Simulation summary

InGaZnO4 in the amorphous state, O atom (bonded to 2 In and 1 Zn; 3.97 Å from the defect) at interstitial H (charge -1; as a hydroxyl; nearest metals Ga at 2.6 Å, Zn at 2.6 Å, Zn at 2.8 Å, In at 2.9 Å and In at 3.1 Å) by DFT-r2SCAN (remark: such values missed their lab check; a learned potential made the glass; metals trap two of the electrons, and in HSE06 such forms are almost never as stable as charge +1) → quadrupole coupling C_Q of ¹⁷O 5.41 MHz, field-gradient asymmetry η 0.56